First-principles data

Crystal & Symmetry & System & Method & Electron effective mass [m_0] \\
\hline
InGa$_{5}$P$_{3}$As$_{3}$ & Cm & -1.5% biaxial strain in the (001) plane & DFT (LDA) & 0.09 \\
Sn2Pt2S7Se & Cm & - & rSCAN & 0.45 \\